DFT results

clean Cu(111) surface, reaction Ru(EtCp)2 → Ru(EtCp)* + EtCp* (Ru(EtCp)2 = bis(ethylcyclopentadienyl)ruthenium) at a full inhibitor layer of trichloro(propyl)silane (bound by Si(nPr)Cl3 → SiC3H7Cl2* + Cl*; 2.0 per nm²), slab cell with a surface area of 1.48 nm² by rev-vdW-DF2//r2SCAN+rVV10 (remark: not checked against measurements; a surface atom is drawn up, over an unknown barrier; from a constrained structure, not a true saddle; the inhibitors move aside, over an unknown barrier) => ΔETS (vs. separated reactants) 1.92 eV, reaction barrier from the adsorbed state 2.71 eV, ETS(inhibited) − ETS(uninhibited), each at its best site 1.82 eV
clean (100) surface of TiN, reaction Mo(cht)(CO)3 → Mo(cht)(CO)2* + CO* (Mo(cht)(CO)3 = tricarbonyl(cycloheptatriene)molybdenum) at a full inhibitor layer of butylphosphonic acid (bound by BuPO3H2 → PC4H10O3* + ½ H2; 5.6 per nm²), slab cell with a surface area of 1.78 nm² by r2SCAN+rVV10 (remark: not checked against measurements; a surface atom is drawn up, over an unknown barrier; from a constrained structure, not a true saddle; its electronic state is in doubt) => ΔETS (vs. separated reactants) 8.44 eV, reaction barrier from the adsorbed state 8.87 eV, ETS(inhibited) − ETS(uninhibited), each at its best site 9.50 eV
amorphous SiO2 with 4.1 OH per nm², reaction O-H* + HfCp2Me2 → O-Hf(C5H5)2Me* + CH4 (HfCp2Me2 = bis(cyclopentadienyl)dimethylhafnium) at a full inhibitor layer of bis(dimethylamino)dimethylsilane (bound by SiMe2(NMe2)2 + H* → SiC4H12N* + C2H7N; 2.1 per nm²), less one molecule per cell,, 1.45 nm² cell by HSE06-D3(BJ)//r2SCAN+rVV10 (remark: not checked against measurements; one patch of a glass that a learned potential made; the reference layer relaxed to a lower form; the slab has a lower form) => ΔETS (vs. separated reactants) -0.08 eV, reaction barrier from the adsorbed state 0.86 eV, ETS(inhibited) − ETS(uninhibited), each at its best site 0.76 eV, reaction energy before product desorption, relative to the separated reactants -2.26 eV, reaction energy from the separated reactants to the separated products -2.17 eV
bare W(110), reaction Mo(NtBu)2(NMe2)2 → Mo(NtBu)2(NMe2)* + NMe2* (Mo(NtBu)2(NMe2)2 = bis(tert-butylimido)bis(dimethylamido)molybdenum) at a full inhibitor layer of acetic acid (bound by AcOH → C2H3O2* + ½ H2; 7.4 per nm²), less one molecule per cell,, 1.48 nm² cell by optB88-vdW//r2SCAN+rVV10 (remark: not checked against measurements; from a constrained structure, not a true saddle; the inhibitors move aside, over an unknown barrier) => ΔETS (vs. separated reactants) 4.00 eV, reaction barrier from the adsorbed state 4.82 eV, ETS(inhibited) − ETS(uninhibited), each at its best site 8.80 eV